Simulation summary

| Compound | Space group | Case | Theory | Remark | Result |
|---|---|---|---|---|---|
| CdI2-type SnSe2 | - | Ni substitutional on Sn (Ni_Sn) | HSE06 | further charges may be stable | ε(0/2+) − Ev 0.26 eV; Ec − ε(0/2+) 1.04 eV; ε(1-/0) − Ev 0.95 eV; Ec − ε(1-/0) 0.35 eV |
| CoSi3P3 | P21 | (102) surface, ending in Si over P | r2SCAN | - | outward displacement of the outermost Si atoms relative to the slab centre -0.36 angstrom |